Simulation summary

Compound, System, Theory, Remark, "Common logarithm of the reaction probability per surface collision from the gas phase at 300 °C, layer blocking not included"
the reaction Ni(iPr-dad)2* → Ni(CH3CH(CH3)NCHCHNC(CH3)CH3)(iPr-dad)* + H* on Ni/Si-terminated NiSi(111) precovered with 3.9 I per nm², "1.54 nm² cell, iPr-dad: 1,4-diisopropyl-1,4-diazabutadiene", harmonic transition-state theory on optB88-vdW//rev-vdW-DF2, "the same calculation in rev-vdW-DF2 missed its lab check on clean surfaces' barriers; any barrier to entering the layer is left out; may be too fast, as any rise to the separated fragments isn't counted", -0.1
dissociation of adsorbed CH3CH2OH into adsorbed CH3CH2O and H on CH2CHCH2-precovered Ru(0001) (2.9 CH2CHCH2 per nm²), surface cell area 1.02 nm², harmonic transition-state theory on rev-vdW-DF2, this method missed its lab check on clean surfaces' barriers; any barrier to entering the layer is left out, -1.6
the reaction Rh(acac)(cod)* → Rh(acac)* + cod* on Rh(211) precovered with 11.2 H per nm², "1.78 nm² cell, acac: acetylacetonate, cod: 1,5-cyclooctadiene", harmonic transition-state theory on RPBE//rev-vdW-DF2, "a lower path may have been missed; only an estimate, as no saddle converged; may be too fast, as any rise to the separated fragments isn't counted", -23.7
the reaction SiHCl3* → SiCl3* + H* on Si-terminated TaSi2(10-12) precovered with 6.5 I per nm², 1.53 nm² cell, harmonic transition-state theory on r²SCAN+rVV10//rev-vdW-DF2, "the same calculation in rev-vdW-DF2 missed its lab check on clean surfaces' barriers; the barrier may be too high, as the path starts above the reactants' lowest state; the surface itself rearranges; the layer rearranges into a higher form than its reference, and a lower one may exist; the search may have missed a lower arrangement of the layer; may be too fast, as any rise to the separated fragments isn't counted", -29.2
dissociation of adsorbed SiH4 into adsorbed SiH3 and H on F-precovered Mo(321) (10.8 F atoms per nm²), surface cell area 1.11 nm², harmonic transition-state theory on r²SCAN+rVV10//rev-vdW-DF2, "the same calculation in rev-vdW-DF2 missed its lab check on clean surfaces' barriers; the saddle has no imaginary mode on a rigid slab; the layer rearranges into a higher form than its reference, and a lower one may exist", 0.0
F elimination from adsorbed PtF6 to adsorbed PtF5 on Si-terminated PtSi(011) (lattice axes b < a < c) carrying 5.7 Cl/nm², surface cell area 1.58 nm², harmonic transition-state theory on optB88-vdW//rev-vdW-DF2, "the same calculation in rev-vdW-DF2 missed its lab check on clean surfaces' barriers; the surface itself rearranges; the layer rearranges into a higher form than its reference, and a lower one may exist; any barrier to entering the layer is left out; no saddle, as the path falls straight to the products; may be too fast, as any rise to the separated fragments isn't counted; further bonds break past the saddle", 0.0
"loss of CH3 from adsorbed Ti(CH3)Cl3, giving TiCl3* and CH3*, on Al-terminated Al3Ti(110) already carrying 7.1 CH3 per nm²", surface cell area 1.4 nm², harmonic transition-state theory on rev-vdW-DF2, "this method missed its lab check on clean surfaces' barriers; the layer has a lower arrangement that the search missed; the saddle has no imaginary mode on a rigid slab; the program warned about an electronic state; the search may have missed a lower arrangement of the layer; the layer is metastable; a lower path may have been missed; may be too fast, as any rise to the separated fragments isn't counted", -13.5
reaction Cu(dmap)2* → Cu(dmap)* + dmap* on Al-terminated θ-CuAl2(001) precovered with 16.4 H per nm², "1.83 nm² cell, dmap: 1-dimethylamino-2-propoxide", harmonic transition-state theory on r²SCAN+rVV10//rev-vdW-DF2, "the same calculation in rev-vdW-DF2 missed its lab check on clean surfaces' barriers; the surface itself rearranges; the layer rearranges into a higher form than its reference, and a lower one may exist; may include a further rebuilding of the surface; may be too fast, as any rise to the separated fragments isn't counted", 0.0
reaction Al(N(CH3)2)3* → Al(N(CH3)2)2* + N(CH3)2* on Al/Ni-terminated NiAl(110) precovered with 2.4 dmap per nm², "1.64 nm² cell, dmap: 1-dimethylamino-2-propoxide", harmonic transition-state theory on rev-vdW-DF2, "this method missed its lab check on clean surfaces' barriers; the layer has a lower arrangement that the search missed; the surface itself rearranges; the layer rearranges into a higher form than its reference, and a lower one may exist; any barrier to entering the layer is left out; may be too fast, as any rise to the separated fragments isn't counted", -8.3
surface step Ir(acac)(CO)2* → Ir(acac)(CO)* + CO* on H-precovered Ir(211) (5.5 H/nm²), "1.82 nm² cell, acac: acetylacetonate", harmonic transition-state theory on r²SCAN+rVV10//rev-vdW-DF2, "the same calculation in rev-vdW-DF2 missed its lab check on clean surfaces' barriers; may be too fast, as any rise to the separated fragments isn't counted", 0.0
elementary step *SiH2I2 → *SiHI2 + *H on Si-terminated C54-TiSi2(111) in the presence of 3.7 preadsorbed N(CH3)2 per nm², surface cell area 1.36 nm², harmonic transition-state theory on r²SCAN+rVV10//rev-vdW-DF2, the same calculation in rev-vdW-DF2 missed its lab check on clean surfaces' barriers, -8.9
the reaction Al(CH3CH(CH2)CH3)3* → Al(CH3CH(CH2)CH3)2* + CH3CH(CH2)CH3* on Al-terminated RuAl(100) precovered with 1.9 Me-amd per nm², "1.61 nm² cell, Me-amd: N,N'-dimethylacetamidinate", harmonic transition-state theory on rev-vdW-DF2, "this method missed its lab check on clean surfaces' barriers; the barrier may be far too high, as the path may not begin at the reactant's lowest pose; the saddle has no imaginary mode on a rigid slab; any barrier to entering the layer is left out; may be too fast, as any rise to the separated fragments isn't counted", -1.7
O loss from WOCl4* to give WCl4* and O* on the Si-terminated (112) facet of tetragonal-phase WSi2 already carrying 7.2 H adatoms per nm², surface cell area 1.24 nm², harmonic transition-state theory on RPBE//rev-vdW-DF2, "the layer rearranges into a higher form than its reference, and a lower one may exist; any barrier to entering the layer is left out; DFT didn't follow the whole path; may be too fast, as any rise to the separated fragments isn't counted", -16.9
reaction SiH2I2* → SiH2I* + I* on Si-terminated IrSi(011) (axes b < a < c) precovered with 2.5 CH2CHCH2 per nm², surface cell area 1.57 nm², harmonic transition-state theory on r²SCAN+rVV10//rev-vdW-DF2, the same calculation in rev-vdW-DF2 missed its lab check on clean surfaces' barriers; any barrier to entering the layer is left out; the saddle is mainly another motion than the bond's breaking, -7.5
CoH(PF3)4* → CoH(PF3)3* + PF3* step on a mixed Co/Si-terminated CoSi(100) slab carrying 2.6 co-adsorbed N(CH3)2 per nm², surface cell area 1.56 nm², harmonic transition-state theory on RPBE//rev-vdW-DF2, "only an estimate, as no saddle converged; may be too fast, as any rise to the separated fragments isn't counted", -33.0
the reaction MoOCl4* → MoCl4* + O* on Si-terminated tetragonal MoSi2(112) precovered with 7.3 H per nm², 1.24 nm² cell, harmonic transition-state theory on optB88-vdW//rev-vdW-DF2, "the same calculation in rev-vdW-DF2 missed its lab check on clean surfaces' barriers; the barrier may be too high, as the path starts above the reactants' lowest state; the surface itself rearranges; the layer rearranges into a higher form than its reference, and a lower one may exist; any barrier to entering the layer is left out; may be too fast, as any rise to the separated fragments isn't counted", 0.0